Q: What does HSE06 hybrid DFT give for sulfur at a substitutional site complexed with an oxygen interstitial defect (S_Si–O_i) in c-silicon (charge +1, spin 1/2, about C1 symmetry, nucleus: Si with 4 Si at 2.35 to 2.36 Å, 5.78 Å from the atom with the most spin)?
A: The atomic spin population (Voronoi partitioning) is 0.019 electrons, the Ns↑ − Ns↓ in the atom's PAW sphere is 0.003 electrons and the net p-electron spin within the atom's projector augmented-wave sphere is 0.006 electrons.

Q: What does HSE06 hybrid DFT give for a vacancy of Si in 4H-SiC in P63mc (4H polytype, charge -3, spin 1/2, on the quasi-cubic site of Si, about Cs symmetry, nucleus: Si with 4 C at 1.84 to 1.90 Å, 1.84 Å from the atom with the most spin)?
A: The atomic spin population (Voronoi partitioning) is 0.013 electrons, the Ns↑ − Ns↓ in the atom's PAW sphere is -0.003 electrons, the net p-electron spin within the atom's projector augmented-wave sphere is -0.008 electrons and the atomic d spin population ρd (PAW sphere) is 0.012 electrons.

Q: What does DD-PBE0 on HSE06 geometries give for interstitial N in beta-Si3N4 in P63/m (charge 0, spin 1/2, about Cs symmetry, nucleus: Si with 5 N at 1.74 to 1.83 Å, 1.83 Å from the atom with the most spin)?
A: The atomic spin population (Voronoi partitioning) is -0.001 electrons.

Q: What does r2SCAN on HSE06 geometries give for In on Hf's site next to a vacancy of O in monoclinic HfO2 in P21/c (charge -2, spin 1/2, on the O site with 3 Hf at a mean 2.08 Å, about C1 symmetry, nucleus: Hf with 7 O at 2.04 to 2.26 Å, 3.57 Å from the atom with the most spin)?
A: The atomic spin population (Voronoi partitioning) is 0.011 electrons.

Task: estimate the PBEsol on HSE06 geometries result for silicon-site carbon complexed with silicon-site gallium (C_Si–Ga_Si) in α-quartz silica in P3221 (charge 0, spin 1/2, about C1 symmetry, nucleus: Si with 4 O at 1.60 to 1.66 Å, 1.66 Å from the atom with the most spin).
Answer: atomic spin population (Voronoi partitioning) -0.005 electrons

Task: estimate the DD-PBE0 on HSE06 geometries result for silicon-site phosphorus (P_Si) in sinoite (disilicon dinitride oxide) (charge -2, spin 1/2, about C1 symmetry, nucleus: Si with 3 N at 1.63 to 1.78 Å and 1 O at 1.66 Å, 3.94 Å from the atom with the most spin) (remark: this charge is never the stable one).
Answer: atomic spin population (Voronoi partitioning) 0.010 electrons

Q: What does PBEsol on HSE06 geometries give for a missing yttrium atom (v_Y) in bixbyite yttrium oxide (charge +2, spin 3/2, on the Y site with 6 O at a mean 2.28 Å, about C2 symmetry, nucleus: Y with 6 O at 2.18 to 2.62 Å, 4.75 Å from the atom with the most spin, mean of 2 alike) (remark: the state is in doubt; the ground state is unsure)?
A: The atomic spin population (Voronoi partitioning) is 0.000 electrons.

Q: What does DD-PBE0 on HSE06 geometries give for interstitial Fe in zinc-blende SiGe in F-43m (an ordered alloy, charge 0, spin 1, about Td symmetry, nucleus: Si with 4 Ge at 2.39 to 2.40 Å, 4.61 Å from the atom with the most spin, mean of 12 alike)?
A: The atomic spin population (Voronoi partitioning) is 0.003 electrons.

Q: What does PBEsol on HSE06 geometries give for tin-site silicon (Si_Sn) in rutile tin dioxide (charge +1, spin 1/2, about C2v symmetry, nucleus: Si with 5 O at 1.74 to 1.82 Å, part of the defect, 2.13 Å from the atom with the most spin)?
A: The atomic spin population (Voronoi partitioning) is -0.008 electrons.

Q: What does PBEsol on HSE06 geometries give for a hydrogen interstitial defect (H_i) in rutile titanium dioxide in P42/mnm (charge 0, spin 1/2, about C1 symmetry, nucleus: Ti with 6 O at 1.88 to 2.02 Å, 2.83 Å from the atom with the most spin)?
A: The atomic spin population (Voronoi partitioning) is 0.155 electrons.

Q: What does PBEsol on HSE06 geometries give for a fluorine interstitial defect complexed with a fluorine interstitial defect (F_i–F_i) in cubic indium oxide (charge -1, spin 1/2, about C1 symmetry, nucleus: F with 3 In at 2.19 to 2.26 Å and 3 O at 2.45 to 2.48 Å, part of the defect, 5.3 Å from the atom with the most spin)?
A: The atomic spin population (Voronoi partitioning) is 0.002 electrons.

Q: What does r2SCAN on HSE06 geometries give for a missing phosphorus atom (v_P) in zinc-blende gallium phosphide in F-43m (charge 0, spin 1/2, about Cs symmetry, nucleus: P with 4 Ga at 2.35 to 2.38 Å, 4.57 Å from the atom with the most spin, mean of 2 alike) (remark: this charge is never the stable one)?
A: The atomic spin population (Voronoi partitioning) is 0.041 electrons.